Computed values

fluorite-type LaH2 (Fm-3m) by DFT-r2SCAN -> density 5.15 g/cm³, cohesive energy 3.60 eV/atom, states at Fermi level 0.304 per eV per atom [observed: density 5.14 g/cm³ (fcc)]
KZn3InSe5 (P212121) by DFT-r2SCAN -> energy of formation -0.9 eV per atom
KBa3Pb3Cl13 (R3) by DFT-r2SCAN -> energy of formation -2.1 eV per atom
Sr2Ca2Ni13 (R-3m) by DFT-r2SCAN -> density 6.26 g/cm³, energy above competing phases 64 meV/atom, cohesive energy 4.02 eV/atom, states at Fermi level 0.76 per eV per atom
GdBi31O16Se32 (P1) by r2SCAN+rVV10 -> density 8.09 g/cm³, energy above competing phases 56 meV/atom, cohesive energy 3.48 eV/atom
ReTcO (P63mc) by DFT-r2SCAN -> net moment 0.0 μB per atom
N2H8ThW6S20Br14 (P-1) by HSE06+D3 -> calculated band gap 3.0 eV
KCuTe (P63/mmc) by DFT-r2SCAN -> electronic permittivity by r2SCAN 6.52
YCo4Al (Cccm) by DFT-r2SCAN -> energy of formation -0.2 eV per atom
BaCa7Cu8N8 (I-4m2) by the study of doping limits (r2SCAN, against HSE06's band edges) -> p-type doping limit above the valence-band top -0.48 eV, n-type doping limit below the conduction-band bottom -0.83 eV
CaCdTe2 (R-3m) by r2SCAN+rVV10 -> volume 30 Å³ per atom
Li2Zr5N6 (R-3m) by DFT-r2SCAN -> shear modulus 142 GPa, Young's modulus 344 GPa
MoSe2 (P-6m2) by r2SCAN+rVV10 -> volume 23 Å³ per atom
TmYBi2 (R-3m), (10-14) surface, slab: large by the study of adsorption in BEEF-vdW (on RPBE's structures) -> spread of the adsorption energy of H over BEEF-vdW's ensemble 0.14 eV, spread of the adsorption energy of CO over BEEF-vdW's ensemble 0.15 eV, spread of the adsorption energy of H less that of CO over BEEF-vdW's ensemble 0.12 eV
BeWO4 (F-43m), neutral W vacancy by DFT-r2SCAN -> change of the net moment by a vacancy 0.00 μB
V4Si4O13 (P-1) by r2SCAN+U -> density 3.68 g/cm³, energy above competing phases 78 meV/atom